| Compound | Symmetry | Case | Functional | Work function φ [eV] |
|---|---|---|---|---|
| HfTi5In6 | Immm | (001) surface, 19.0 Å film | r2SCAN+SOC | 4.17 |